PBEsol predicts that ScP2S4Br (P4/mmm) has a density of states within about 0.2 eV of the Fermi level of 0.276 states/eV per atom.
LDA gives TiMoAl6 (P4/mmm) (biaxially strained by -2.4% in the (001) plane) a density of states within about 0.2 eV of the Fermi level of 0.289 states/eV per atom, an energy relative to the unstrained cell of 18.48 meV/atom and a mean in-plane stress, positive in tension of -8.727 GPa.
PBEsol predicts that Nb4VC5 (R-3m) has a density of states within about 0.2 eV of the Fermi level of 0.423 states/eV per atom.
PBEsol predicts that Mg6As3Bi (R-3m) (-0.75% biaxial strain in the (0001) plane) has a density of states within about 0.2 eV of the Fermi level of 0.104 states/eV per atom, an energy relative to the unstrained cell of 0.664 meV/atom and a mean in-plane stress, positive in tension of -0.572 GPa.
PBEsol predicts that SbAlNP (P3m1) has a density of states within about 0.2 eV of the Fermi level of 0.280 states/eV per atom.
LDA (VWN) gives LiBi (P4/mmm) a density of states within about 0.2 eV of the Fermi level of 0.338 states/eV per atom and a mean Fermi velocity of 12.51 10⁵ m/s.
r2SCAN+rVV10 gives MoTi2Al (Fm-3m) a density of states within about 0.2 eV of the Fermi level of 0.663 states/eV per atom and a mean Fermi velocity of 3.273 10⁵ m/s.
PBEsol predicts that W6PtPd (P4/mmm) has a density of states within about 0.2 eV of the Fermi level of 0.779 states/eV per atom.